Crystal, System, Functional, Remark, Axial ¹⁰⁷Ag hyperfine coupling b (A∥ = a + 2b) [MHz]
wurtzite ZnO, "Ag_{Zn}-v_{O} pair, charge 0, spin 1/2, about Cs symmetry, nucleus: Ag with 3 O at 2.33 to 2.34 Å, part of the defect and with the most spin", hybrid DFT (HSE06), transition-metal guests' couplings missed their lab check; this charge is never the stable one, -12.1